DFT results

When MgZn5O6 in P-3m1 is calculated with rigid-ion Morse (force field), the volume is 9.1 Å³/atom. We ran r2SCAN+rVV10 on AgCu₅ in P-6m2, no. 187 and found that its calculated band gap is 0.00 eV.